Simulation summary

Q: What does GGA-PBE give for Ta4PBr in P4mm?
A: The formation energy is -0.3 eV per atom.

Task: estimate the r²SCAN result for rutile TiO2 in P42/mnm (remark: doubtful: it includes the strain energy of another functional's geometry).
Answer: formation energy -3.4 eV per atom
Experimentally, TiO2 (P42/mnm) has a formation enthalpy of -218 kcal/mol, or -3.151 eV/atom (rutile, 298 K).